{"formula": "LiInGaI3", "sg": "P21/m", "xc": "r2SCAN+rVV10", "avg. Bader vol. (Li) [Å^3]": 4.1, "avg. Bader vol. (In) [Å^3]": 31.9, "avg. Bader vol. (Ga) [Å^3]": 24.2, "avg. Bader vol. (I) [Å^3]": 49.6}